RPBE on rescaled r2SCAN geometries gives a free-standing (100) slab, 0.19 nm thick, of Ir (Fm-3m) (thickness 1 ML, temperature 300 K, current direction [011]) (remark: not checked against measurements; the relaxation wasn't fully converged; functionals differ widely on its moments) a width-normalized ballistic conductance of 6.92 G₀/nm, a specific ballistic conductance G_b/A of 2.76 ×10¹⁵ S/m², a ballistic conductance per area normalized to the bulk value of 1.38, a σ/σ_bulk in the constant relaxation time approximation with τ = τ_bulk of 1.51 and a relative contribution of the majority spin channel to the total ballistic conductance of 39 %.
PBEsol on rescaled r2SCAN geometries gives a free-standing (10-10) slab, 0.7 nm thick, of Ru (P63/mmc) ([0001] transport at 300 K, ordered hydrogen adlayer of 8.7 atoms per nm² on top of a slab of 6 atomic layers, each face cut at a plane of ruthenium 0.78 Å above the next plane) (remark: not checked against measurements; functionals differ widely on its moments) a width-normalized ballistic conductance of 9.86 G₀/nm, a specific ballistic conductance G_b/A of 1.09 ×10¹⁵ S/m², a ballistic conductance per area normalized to the bulk value of 0.645, a σ/σ_bulk in the constant relaxation time approximation with τ = τ_bulk of 0.329 and a ballistic conductance normalised by that of the bare film for the same transport direction of 0.757.
PBEsol + non-self-consistent spin-orbit coupling on rescaled r2SCAN geometries predicts that a free-standing (110) slab, 0.89 nm thick, of Mo (Im-3m) (at 300 K, for charge transport in the [001] direction in a slab of 4 atomic planes) (remark: not checked against measurements) has a ballistic-limit G/W (chemical potential shift Δμ = -0.2 eV) of 18.3 G₀/nm, a ballistic-limit G/W (chemical potential shift Δμ = -0.1 eV) of 18.7 G₀/nm, a ballistic-limit G/W (chemical potential shift Δμ = +0.1 eV) of 20.7 G₀/nm and a ballistic-limit G/W (chemical potential shift Δμ = +0.2 eV) of 21.4 G₀/nm.
RPBE on rescaled r2SCAN geometries predicts that a free-standing (110) slab, 1.05 nm thick, of AlRu (Pm-3m) (slab of 5 atomic layers, ordered O adlayer (7.9 atoms/nm²) on the top surface, 300 K, transport along [1-10]) (remark: not checked against measurements; functionals differ widely on its moments) has a width-normalized ballistic conductance of 10.6 G₀/nm, a specific ballistic conductance G_b/A of 0.770 ×10¹⁵ S/m², a ballistic conductance per area normalized to the bulk value of 0.580, a σ/σ_bulk in the constant relaxation time approximation with τ = τ_bulk of 0.361 and a ballistic conductance normalised by that of the bare film for the same transport direction of 0.849.
PBEsol on rescaled r2SCAN geometries predicts that a free-standing 0.62 nm thick (111) film of Cu (Fm-3m) (3 atomic layers, 300 K, current along [1-21]) (remark: not checked against measurements) has a width-normalized ballistic conductance of 9.59 G₀/nm, a specific ballistic conductance G_b/A of 1.20 ×10¹⁵ S/m², a ballistic conductance per area normalized to the bulk value of 1.06 and a σ/σ_bulk in the constant relaxation time approximation with τ = τ_bulk of 1.05.
PBEsol + non-self-consistent spin-orbit coupling on rescaled r2SCAN geometries predicts that a free-standing (111) slab, 0.88 nm thick, of Rh (Fm-3m) (at 300 K, for charge transport in the [10-1] direction in a slab of 4 atomic planes) (remark: not checked against measurements) has a width-normalized ballistic conductance of 21.2 G₀/nm, a specific ballistic conductance G_b/A of 1.89 ×10¹⁵ S/m², a ballistic conductance per area normalized to the bulk value of 0.826 and a σ/σ_bulk in the constant relaxation time approximation with τ = τ_bulk of 0.671.
DFT (r2SCAN) predicts that a free-standing (0001) slab, 1.75 nm thick, of MoP (P-6m2) (11 atomic planes, both outermost planes Mo, [11-20] transport at 300 K) (remark: not checked against measurements) has a ballistic-limit G/W (chemical potential shift Δμ = -0.2 eV) of 14.2 G₀/nm, a ballistic-limit G/W (chemical potential shift Δμ = -0.1 eV) of 12.7 G₀/nm, a ballistic-limit G/W (chemical potential shift Δμ = +0.1 eV) of 11.6 G₀/nm and a ballistic-limit G/W (chemical potential shift Δμ = +0.2 eV) of 12.1 G₀/nm.